Task: estimate the r2SCAN meta-GGA result for CoAlSi (F-43m).
Answer: mass density 4.68 g/cm3, energy relative to the most stable decomposition products 105 meV/atom, E_coh per atom 4.65 eV/atom and electronic DOS g(E_F) 0.62 per eV per atom

Task: estimate the r2SCAN meta-GGA result for TiTa8N (#129).
Answer: mass density 15.16 g/cm3, energy relative to the most stable decomposition products 59 meV/atom, E_coh per atom 7.65 eV/atom and electronic DOS g(E_F) 0.96 per eV per atom

Task: estimate the r2SCAN meta-GGA result for SrIrO3 (P6322).
Answer: mass density 7.60 g/cm3, energy relative to the most stable decomposition products 50 meV/atom, E_coh per atom 5.29 eV/atom and electronic DOS g(E_F) 0.24 per eV per atom

Task: estimate the r²SCAN+rVV10 result for SrThSbS (#129).
Answer: mass density 6.56 g/cm3, energy relative to the most stable decomposition products 64 meV/atom, E_coh per atom 5.27 eV/atom and electronic DOS g(E_F) 0.31 per eV per atom

Task: estimate the r2SCAN meta-GGA result for Lu16Zr15O52(BO3)F (#6).
Answer: mass density 6.13 g/cm3, energy relative to the most stable decomposition products 146 meV/atom and E_coh per atom 7.26 eV/atom

Task: estimate the r²SCAN+rVV10 result for Mg3AsP (#156).
Answer: mass density 2.95 g/cm3, energy relative to the most stable decomposition products 28 meV/atom and E_coh per atom 3.18 eV/atom

Measurements on BiNbO4 (phase not stated) find a density of 7.297 g/cm³ (from XRD lattice parameters).
Q: What does r2SCAN meta-GGA give for alpha-bismuth orthoniobate?
A: The mass density is 7.24 g/cm3, the energy relative to the most stable decomposition products is -38 meV/atom and the E_coh per atom is 5.65 eV/atom.

Q: What does r2SCAN meta-GGA give for GdAg7HgSn3Te4Se8 (P1)?
A: The mass density is 6.08 g/cm3, the energy relative to the most stable decomposition products is 69 meV/atom and the E_coh per atom is 3.03 eV/atom.